Simulation summary

## SnSeS [P4/mbm, tetragonal], on the lattice of PbSeS
DFT-r2SCAN results
mean distance to the closest neighbouring atom: 2.536 Å
average Sn-site bond length (8 nearest neighbors): 3.152 Å

## η-AuSn4 [Ccce, orthorhombic], +1% uniaxial strain along [010]
DFT-r2SCAN results
longest Sn–X distance (X = first-shell neighbor): 3.078 Å
mean lateral strain ε_lat: -0.314 %

## Na2YBiTe4 [P2/m, monoclinic]
DFT-PBEsol results
remark: doubtful
electron effective mass: 0.19 m₀

## KAsSn2O6 [Amm2, orthorhombic], at 6 GPa
HSE06@PBE results
calculated minimum direct band gap: 4.321 eV